DFT results

compound & symmetry & case & theory & remark & result \\
\hline
hexagonal La2O3 & - & vacancy on the oxygen sublattice (V_O), charge -1, spin 1/2, on the O site with 6 La at a mean 2.73 Å, about C3v symmetry, nucleus: La with 6 O at 2.37 to 2.85 Å, 3.72 Å from the atom with the most spin, mean of 3 alike & HSE06 & hardly checked against measurements for such a metal; this charge is never the stable one; the defect's images may have set the spin's place; the orbital term is left out, and may be large; the isotropic part lacks core polarization & principal ¹³⁹La hyperfine value (smallest in size) 5.14 MHz; principal ¹³⁹La hyperfine value (middle in size) 8.85 MHz; principal ¹³⁹La hyperfine value (largest in size) 25.0 MHz \\
gas-phase reaction InH2(tBu) → InH2 + tBu & - & - & ωB97M-V//PBE0-D3(BJ) & not checked against measurements & bond dissociation enthalpy at 298 K 217.6 kJ/mol; Gibbs energy of reaction at 298 K and 1 bar 169 kJ/mol; Gibbs energy of reaction at 500 K and 1 bar 135 kJ/mol; Gibbs energy of reaction at 700 K and 1 bar 103 kJ/mol \\
ferroelectric orthorhombic HfO2 & - & titanium atom occupying a hafnium lattice site (Ti_Hf), most stable geometry for each charge state & r²SCAN & not checked against measurements & relaxation volume (charge -2, Fermi level at the valence band top) 3.6 Å³; relaxation volume (charge -2, Fermi level at the conduction band bottom) 0.0 Å³ \\
non-crystalline In–Ga–Zn oxide with [In]:[Ga]:[Zn] = 5:1:3 & - & O atom (bonded to 4 In at 2.15 to 2.39 Å), pristine structure from quench run 4 & LAK on r2SCAN geometries & such values missed their lab check; a learned potential made the glass; the sign means little, as η is near 1 & quadrupole coupling C_Q of ¹⁷O -2.35 MHz \\
gaseous WF5(NH2) & - & name: amidopentafluorotungsten & ωB97M-V//ωB97X-D3(BJ) & not checked against measurements & vertical ionization energy 11.57 eV; adiabatic ionization energy 10.28 eV; vertical electron affinity 2.28 eV; adiabatic electron affinity 2.77 eV; anion vertical detachment energy 3.32 eV \\
Pt in place of one Si atom 0.6 Å below the Si-terminated hexagonal MoSi2(10-11) surface & - & - & rev-vdW-DF2 & this method missed its lab check on pure metals & substitution energy (Pt taken from solid Pt, Si returned to solid Si) 0.34 eV; segregation energy (from the like site 4.5 Å deep, negative if this site is favored) -0.92 eV \\
the gas-phase dissociative ionization e⁻ + Co(SiCl3)(CO)4 → Co(CO)4 + SiCl3⁺ + 2 e⁻ & - & - & r2SCAN-D4//ωB97X-D3(BJ) & not checked against measurements; the double hybrid and the other functionals disagree & thermochemical threshold energy at 0 K 10.57 eV \\
hydrogen interstitial defect in amorphous In-Ga-Zn oxide of metal composition In:Ga:Zn = 3:1:1 & - & +1 charge state, Zn–OH–In hydroxyl, d(Zn–O) = 1.98 Å, d(In–O) = 2.10 Å, d(H···O) = 2.11 Å to the next O & r²SCAN & a learned potential made the glass; this method's wavenumbers just missed their lab check & harmonic O-H stretch wavenumber 3616 cm-1; O-H bond length 0.973 Å; Bader charge of H 0.60 e \\
rutile SnO2 & P42/mnm & Al on Sn's site, charge 0, spin 1/2, about C2v symmetry, nucleus: Sn with 6 O at 2.03 to 2.21 Å, 2.21 Å from the atom with the most spin, mean of 2 alike & r2SCAN on HSE06 geometries & - & net spin on the atom (in its Voronoi cell) -0.007 electrons \\
HfCl4 adsorbed on Ge(100)-(2×1), with one H on each dimer atom & - & coverage 0.78 per nm², intact & HSE06-D3//r2SCAN+rVV10 & not checked against measurements & adsorption energy (negative if bound) -0.80 eV \\
free-standing (0001) film of 8 cation layers cut from layered hexagonal (P63/mmc) AlN & - & hkl relative to a 3.3 Å × 3.3 Å × 4.1 Å cell, unpassivated & one-shot HSE06 on r2SCAN+rVV10 orbitals and geometries & not checked against measurements; the k-mesh can miss a band edge & ionisation energy (mean of both faces) 5.94 eV; electron affinity (mean of both faces) 1.45 eV; calculated band gap (counting any surface states) 4.49 eV \\
polar orthorhombic (Pca21) HfO2 with uncompensated vacancies on 1.56% of the O sites & - & (001) film at +2% biaxial strain, Hf32O63 cell & r2SCAN+rVV10 & - & volume per cation site 33.96 Å³; mean polar displacement of the anions from their fluorite sites 0.276 Å; mean in-plane stress (positive if tensile) 8.8 GPa \\